polar Pca2₁ phase of ZrO2 with 6.25 cat.% Ga and compensating vacancies on 1.56% of O sites, +1% biaxial strain relative to the polar phase's (001) plane, lowest-energy orientation for this phase, one Zr30Ga2O63 SQS cell; HSE06 on r2SCAN+rVV10 geometries (remark: not checked against measurements); calculated energy gap (counting any defect levels): 5.11 eV
atomic Cl on Cl-precovered (6.6 nm⁻²) Al/Co-terminated CoAl(110), 0.91 nm² of surface per periodic cell; rev-vdW-DF2; smallest bond length between Cl of the adsorbate and Co of the surface: 2.34 Å; smallest bond length between Cl of the adsorbate and Al of the surface: 2.50 Å
the reaction ZrI* → Zr* + I* on Si-terminated ZrSi2(021) (axes c < a < b); harmonic transition-state theory on rev-vdW-DF2 (remark: this method missed its lab check on barriers); log10(kf/s⁻¹) at 200 °C: 1.1; log10(kf/s⁻¹) at 300 °C: 3.0; log10(kf/s⁻¹) at 400 °C: 4.4; 300 °C reverse rate constant per site at unit coverages, log10(k/s⁻¹): 7.0
extra Ga atom at an interstitial site near the amorphous HfO2/amorphous InGaZn4O7 interface, 0.1 Å inside a-HfO2 from interface 2, O coordination number 5 (q = +3) and 5 (q = +1); HSE06 (remark: one site in one model; this method missed its lab check); isotropic HFCC (69Ga) of the atom with the largest spin population, charge state +2: 2946.2 MHz
the reaction SiH4* + I* → SiH3* + HI* on Si-terminated Mo5Si3(110); RPBE//rev-vdW-DF2 (remark: not checked against measurements); surface reaction energy ΔE, each adsorbate in its own cell: 1.26 eV
Si (silicon), (S_Si–Te_Si) defect complex, spin state with total moment 0 μB for defect charge +2 and 1 μB for defect charge +1; r2SCAN (remark: depends on the cell's size; such barriers missed their lab check, and real ones can be far lower); Marcus activation energy for electron capture by the defect in charge state +2: 1.00 eV; classical hole capture barrier at charge +1 from the configuration coordinate diagram: 1.52 eV; activation barrier for capture of a hole at charge +1, Marcus model: 2.26 eV
polar orthorhombic (Pca21) ZrO2 with Sc on 12.5% of the cation sites and W on 6.25% of the cation sites, stress-free, one quasi-random Zr26Sc4W2O64 cell, lowest unconstrained path found for polarization reversal in 32 formula units; PBEsol (remark: not checked against measurements); ferroelectric switching energy barrier: 17.6 meV per formula unit
cuprite cuprous oxide, (N_O–H_i) defect complex, Cs geometry, charge q = 0; PBEsol at r2SCAN's lattice (remark: the structure may be metastable in r2SCAN); length of the defect's N-H bond: 1.066 Å